Computed values

Formula  Space group  Method  Formation energy [eV per atom]  lab value
XeF4  No. 14  r²SCAN+rVV10  -0.77  formation enthalpy = -251 kJ/mol (monoclinic)
Ca3Sn2  No. 127  DFT-r2SCAN  -0.70  -
Ba3CrZr2O9  C2/m  r²SCAN+U  -3.31  -
Sr4ZnGa  P4/mmm  r²SCAN+rVV10  -0.22  -
Ra2LaMoO6  No. 12  r²SCAN+U  -2.94  -
KVH2Cl8  No. 2  r²SCAN+rVV10  -1.22  -
KRhTe2  No. 164  r²SCAN+rVV10  -0.74  -
Ba2Zr2O5  No. 123  DFT-r2SCAN  -3.23  -
Rb2KTbF6  P21/c  DFT-r2SCAN  -3.58  -
CsKCaF4  No. 107  DFT-r2SCAN  -3.46  -
TlNiUS3  No. 63  DFT-r2SCAN  -1.17  -
Rb2USe3S  No. 71  r²SCAN+rVV10  -1.37  -
LaYSc2In4  No. 166  DFT-r2SCAN  -0.53  -
Zr5GaSi3  No. 193  DFT-r2SCAN  -0.80  -
Zr2ZnGe2  No. 12  DFT-r2SCAN  -0.67  -
SrPt2P2  P4/nmm  DFT-r2SCAN  -0.91  -
Ca2CuAuAs2  No. 187  DFT-r2SCAN  -0.94  -
Pt2GaGe  No. 11  DFT-r2SCAN  -0.61  -
HfTiGe  No. 189  DFT-r2SCAN  -0.75  -
TaNb3Mn4  No. 123  DFT-r2SCAN  -0.02  -
Ta4GaGeC2  No. 187  DFT-r2SCAN  -0.54  -
HgCoF2  No. 166  r²SCAN+U+rVV10  -1.61  -
ScRhGa5  No. 123  DFT-r2SCAN  -0.58  -
Rb2PbCe2S6  C2/m  r²SCAN+rVV10  -1.67  -